First-principles data

| Crystal | Space group | System | Functional | Remark | Result |
|---|---|---|---|---|---|
| L10 NiZn | P4/mmm, tetragonal | (110) facet, thickness t = 3.8 Å | GGA-PBE | - | electronic DOS in a window of about ±0.2 eV centered on the Fermi energy 0.557 states/eV per atom |
| ordered Ta0.5Nb0.5N | Imm2, orthorhombic | - | GGA-PBE | - | electronic DOS in a window of about ±0.2 eV centered on the Fermi energy 0.068 states/eV per atom |
| Ti2HfCN2 | I4/mmm, tetragonal | (110) facet, thickness t = 8.9 Å | revPBE | - | electronic DOS in a window of about ±0.2 eV centered on the Fermi energy 0.309 states/eV per atom |
| MnFe3 | P-6m2, hexagonal | - | LDA | - | electronic DOS in a window of about ±0.2 eV centered on the Fermi energy 1.190 states/eV per atom; mean Fermi velocity ⟨vF⟩ 3.322 10⁵ m/s |
| Si5CGe4 | R3m, rhombohedral | (11-20) facet, thickness t = 5.6 Å | LDA | - | electronic DOS in a window of about ±0.2 eV centered on the Fermi energy 0.330 states/eV per atom |
| L12 CeAl3 | - | (111) facet, thickness t = 19.9 Å | GGA-PBEsol | doubtful | electronic DOS in a window of about ±0.2 eV centered on the Fermi energy 1.595 states/eV per atom |
| NbMo | Cmmm | (100) surface, 11.3 Å film | GGA-PBE | - | electronic DOS in a window of about ±0.2 eV centered on the Fermi energy 1.290 states/eV per atom |
| Li2ZnSi3 | P3m1 | (11-20) surface, 6.1 Å film | GGA-PBE | - | electronic DOS in a window of about ±0.2 eV centered on the Fermi energy 0.366 states/eV per atom |
| Ta | - | (111) film, thickness of about 10 Å, with substitution of the outermost Ta by Ti | GGA-PBEsol | - | electronic DOS in a window of about ±0.2 eV centered on the Fermi energy 1.433 states/eV per atom |
| AgCuPdSn | Pmn21, orthorhombic | (100) facet, thickness t = 9.0 Å | MS2 | - | electronic DOS in a window of about ±0.2 eV centered on the Fermi energy 0.378 states/eV per atom |
| YHg | Pm-3m | (110) surface, 7.8 Å film | r²SCAN | doubtful | electronic DOS in a window of about ±0.2 eV centered on the Fermi energy 0.879 states/eV per atom |
| ordered PtGe0.5Si0.5 | Pmc21, orthorhombic | (010) facet, thickness t = 18.1 Å | WC | - | electronic DOS in a window of about ±0.2 eV centered on the Fermi energy 0.395 states/eV per atom |
| Hf3C2N | - | (001) film, thickness of about 14 Å, with substitution of the outermost C by Si | GGA-PBEsol | - | electronic DOS in a window of about ±0.2 eV centered on the Fermi energy 0.541 states/eV per atom |
| TiNbO4 | I-4m2, tetragonal | - | GGA-PBE | - | electronic DOS in a window of about ±0.2 eV centered on the Fermi energy 0.593 states/eV per atom; spin polarisation in the vicinity of the Fermi level 72.18 %; maximum spin magnetic moment on a single atom 0.452 μB |
| MnAu2 | I4/mmm | (110) surface, 7.1 Å film | GGA-PBEsol | - | electronic DOS in a window of about ±0.2 eV centered on the Fermi energy 0.519 states/eV per atom; spin polarisation in the vicinity of the Fermi level -30.13 %; maximum spin magnetic moment on a single atom 3.889 μB |
| CoCuAl2 | P4/mmm, tetragonal | (110) facet, thickness t = 10.2 Å | GGA-PBE | - | electronic DOS in a window of about ±0.2 eV centered on the Fermi energy 0.445 states/eV per atom; maximum spin magnetic moment on a single atom 0.622 μB |